First-principles data

We ran r²SCAN+rVV10 on the reaction Al(CH3)2* → AlCH3* + CH3(g) (desorption of a radical) at a surface As atom on otherwise clean InAs(110) (1.57 nm² cell) and found that its initial-state length of the breaking Al–C bond is 1.95 Å.
When the reaction C2H5* → C2H5(g) (desorption of a radical) at a surface Al atom on otherwise clean AlAs(110) surface (a neighbouring As bears nothing, 1.36 nm² cell) is calculated with r²SCAN+rVV10, the initial-state length of the breaking Al–C bond is 1.96 Å.